Simulation summary

Task: estimate the PBEsol barriers and modes in the five-frequency model result for silver containing trace cadmium at 750 °C under an applied −1.5 GPa (remark: positive pressure is hydrostatic tension).
Answer: log10 solute diff. coeff. (cm2/s) -10.95